Calculated properties

formula & system & functional & remark & result \\
\hline
Si2Cl6(ads) → 2 SiCl3(ads) on CoSi2(111) (Si-terminated) with a preadsorbed Co coverage of 5.4 nm⁻² & slab area 1.12 × 10⁻¹⁴ cm² per cell & rev-vdW-DF2 & this method missed its lab check on clean surfaces' barriers; the path may rise further; only an estimate, as no saddle converged & activation barrier from the adsorbed reactant 0.09 eV; energy of the transition state relative to the gas-phase reactant -1.07 eV \\
an O vacancy with added NH near the interface of amorphous SiO2 on β-Ga2O3(-201) & 1.0 Å into the β-Ga2O3 from interface 1 & TASK & one site in one model; a metastable level in HSE06; the passivant doesn't stay bonded at the defect; the same calculation in HSE06 missed its lab check & transition level above valence band of β-Ga2O3 (+4/+3) 0.00 eV; transition level above valence band of β-Ga2O3 (+3/+2) 0.66 eV; transition level above valence band of β-Ga2O3 (+1/0) 0.45 eV \\